Simulation summary

Calculations on a-In₀.₇B₀.₃O₁.₀₉N₀.₂₇/4H-SiC with r²SCAN (remark: a learned potential made the glass) yield an insulator's optical permittivity of 4.208. With r²SCAN, we obtain for amorphous In0.6Si0.4O1.46N0.16 on 4H-SiC (remark: a learned potential made the glass) an insulator's optical permittivity of 3.514.